Computed values

Task: estimate the DFT-LDA result for PtSnHf2Se8 (P2/m) (+1.2% uniaxial strain along [100]).
Answer: computed Eg 0.00 eV

Q: What does Tersoff (force field) give for Si3C (Imm2) (-4.5% biaxial strain in the (001) plane) (remark: without LO-TO splitting)?
A: The highest Γ-point phonon frequency is 1468 cm⁻¹.

Q: What does GGA-PBEsol give for ordered Hg0.5Cd0.5Se (Cm) (at 4 GPa)?
A: The wavenumber of the lowest-lying optical phonon at the Brillouin zone centre (negative if imaginary) is 10.83 cm⁻¹.

Q: What does optPBE-vdW give for ordered Sn0.6Si0.4 (R3m)?
A: The cell volume per atom is 29.9 Å^3/atom.

Q: What does r2SCAN+D3(BJ) give for AgAu (Pmmn) (remark: doubtful: it includes the strain energy of another functional's geometry)?
A: The formation energy per atom is -0.05 eV atom⁻¹.
As measured, Ag0.5Au0.5 (alloy, Fm-3m) has a formation enthalpy of -0.95 kcal/mol (solid solution).

Task: estimate the r2SCAN meta-GGA result for AuKRbAs (P21/m) (-1.5% biaxial strain in the (010) plane) (remark: doubtful).
Answer: static dielectric constant ε0 11.5

Q: What does GGA-PBEsol give for Zn3Se2Te (I-4m2)?
A: The cell volume per atom is 24.2 Å^3/atom.

Task: estimate the SevenNet-l3i5 (machine-learned potential) result for V4CoAg (P4/mmm).
Answer: wavenumber of the lowest-lying optical phonon at the Brillouin zone centre (negative if imaginary) 59.84 cm⁻¹

Task: estimate the GGA-PBEsol result for BAl4Sb5 (Cm).
Answer: wavenumber of the lowest-lying optical phonon at the Brillouin zone centre (negative if imaginary) 53.43 cm⁻¹

Q: What does GGA-PBEsol give for Fe2TlNaSe4 (C2)?
A: The avg. NN distance at the Se site (2 neighbors) is 2.302 Å.

Task: estimate the r2SCAN meta-GGA result for Hf3RuN4 (Cmmm).
Answer: formation energy per atom -1.29 eV atom⁻¹

Q: What does LAK give for Al2Ru4NbTi (P4/mmm)?
A: The formation energy per atom is -0.84 eV atom⁻¹.

Task: estimate the HSE06 hybrid DFT result for TiZrSi (P-62m).
Answer: density of states N(E) averaged over approximately EF ± 0.2 eV 0.403 states/eV per atom

Task: estimate the PET-OMat-S (machine-learned potential) result for AgPtBa6 (Amm2) (remark: without LO-TO splitting).
Answer: highest Γ-point phonon frequency 90 cm⁻¹

Task: estimate the HSE06 hybrid DFT result for PtZrO4 (I41md).
Answer: cell volume per atom 11.8 Å^3/atom

Task: estimate the r2SCAN+D3(BJ)-ATM result for Sr2ZnO2Br2 (C2/m).
Answer: static dielectric constant ε0 10.3

Task: estimate the GGA-PBEsol result for Ni2ZnCa2 (Immm) (+1.6% biaxial strain in the (100) plane).
Answer: density of states N(E) averaged over approximately EF ± 0.2 eV 0.517 states/eV per atom, total energy per atom referenced to zero strain 2.477 meV per atom and mean in-plane normal stress in the tension-positive convention 1.317 GPa

Q: What does GGA-PBEsol give for Sc2GeSb (R-3m)?
A: The cell volume per atom is 22.2 Å^3/atom.

Task: estimate the GGA-PBEsol result for LaNiO2 (P4/mmm) (-2.4% biaxial strain in the (001) plane).
Answer: εzz (z normal to the (001) plane) 1.705 %

Task: estimate the DFT-LDA result for InTa2C (R3m) (remark: doubtful: it includes the strain energy of another functional's geometry).
Answer: formation energy per atom -0.45 eV atom⁻¹

Q: What does MS-PBEl give for BAs (Fm-3m)?
A: The density of states N(E) averaged over approximately EF ± 0.2 eV is 0.376 states/eV per atom, the average Fermi velocity is 12.78 10⁵ m/s and the energy difference ΔE with respect to the zincblende phase is 960.4 meV per atom.

Task: estimate the GGA-PBEsol result for MgKSbCl6 (P312) (remark: without LO-TO splitting).
Answer: highest Γ-point phonon frequency 292 cm⁻¹

Task: estimate the HSE06 hybrid DFT result for ordered CaAuP0.5Sb0.5 (P3m1) (at 3 GPa).
Answer: wavenumber of the lowest-lying optical phonon at the Brillouin zone centre (negative if imaginary) 55.46 cm⁻¹

Task: estimate the DFT-LDA result for ZnTiGe (P-6m2).
Answer: cell volume per atom 14.4 Å^3/atom

Task: estimate the r2SCAN+rVV10 result for BeAl2Te2Se2 (P1) (remark: doubtful).
Answer: me* 0.42 m_e

Q: What does GGA-PBEsol give for TlMgF3 (Pm-3m) (at 8 GPa)?
A: The wavenumber of the lowest-lying optical phonon at the Brillouin zone centre (negative if imaginary) is 118.8 cm⁻¹, the mean high-frequency relative permittivity is 3.429, the isotropically averaged refractive index n(λ → ∞) is 1.852 and the birefringence n∥ − n⊥ relative to the optic axis is 0.000.

Task: estimate the revTPSS result for AlB3P2As2 (P3m1) (-2% biaxial strain in the (0001) plane).
Answer: computed Eg 0.00 eV

Q: What does r2SCAN meta-GGA give for ordered BeZn2STe1.5Se0.5 (C2)?
A: The directional harmonic mean hole mass ⟨1/mh*⟩⁻¹ is 0.322 m_e, the maximum phonon frequency at Γ (simulation cell) is 492.2 cm⁻¹ and the mixing enthalpy with respect to Imm2 BeZn2SSe2 and Imm2 BeZn2STe2 is 8.261 meV per atom.

Q: What does N12 give for ordered ZnS0.25Se0.25Te0.5 (Cm) (-1.5% uniaxial strain along [010])?
A: The total energy per atom referenced to zero strain is 1.454 meV per atom and the σ_uniaxial (tensile > 0) is -1.134 GPa.

Q: What does r2SCAN meta-GGA give for Bi2CsF7 (Cmmm) (+0.75% uniaxial strain along [001]) (remark: without LO-TO splitting)?
A: The highest Γ-point phonon frequency is 453 cm⁻¹.

Q: What does GGA-PBEsol give for AlK3P2 (Ibam) (+2.4% biaxial strain in the (001) plane)?
A: The wavenumber of the lowest-lying optical phonon at the Brillouin zone centre (negative if imaginary) is 59.18 cm⁻¹.

Task: estimate the HSE06 hybrid DFT result for WNiSe4 (P2/c) (remark: without LO-TO splitting).
Answer: highest Γ-point phonon frequency 267 cm⁻¹